Calculated properties

IrCl(CO)3* + H* -> Ir(CO)3* + HCl* on Al/Ir-terminated IrAl(110), H precoverage 7.8 per nm², surface cell area 1.02 nm²; RPBE//rev-vdW-DF2 (remark: a bond is so stretched that an adsorbate may be little more than its pieces; an adsorbed state may be short-lived; the layer rearranges into a higher form than its reference, and a lower one may exist); activation barrier with respect to the separately adsorbed reactants: 1.09 eV